DFT results

When the reaction SiH2Br2(g) → SiH2Br* + Br* (dissociative adsorption) at two neighbouring rebonded atoms at a step's foot (bare Si and bare Si) on Si(001)-(2×1):H surface with SB steps of the rebonded type, bare only at the reaction site (4.73 nm² slab cell) is calculated with RPBE//r2SCAN+rVV10 (remark: not checked against measurements), the precursor-state adsorption energy before reaction (negative = bound) is 0.08 eV and the energy of the product relative to the separated reactants is -2.00 eV.
When the reaction ZnEt2 → ZnEt* + Et* (dissociative adsorption) on uncovered (10-10) face of ZnO in the wurtzite structure (1.34 nm² slab cell) is calculated with RPBE//r2SCAN+rVV10 (remark: not checked against measurements), the precursor-state adsorption energy before reaction (negative = bound) is -0.18 eV, the energy of the product relative to the separated reactants is -0.23 eV and the energy change from the separated reactants to the product, at the best site located is -0.35 eV.